Crystal, Symmetry, Functional, Remark, ρph along the a axis at 673 K [uOhm cm], b-axis phonon-limited resistivity at 673 K [uOhm cm], Electron-phonon resistivity at 673 K along [001] [uOhm cm], Directionally averaged electron-phonon resistivity at 673 K [uOhm cm]
orthorhombic Lu2Ni2Al, "Immm, orthorhombic", r2SCAN + Boltzmann transport, this method missed its lab check, 26.0, 108, 54.8, 45.4